* downeyite (SeO2): DD-r²SCANH with spin-orbit coupling theoretical band gap 6.15 eV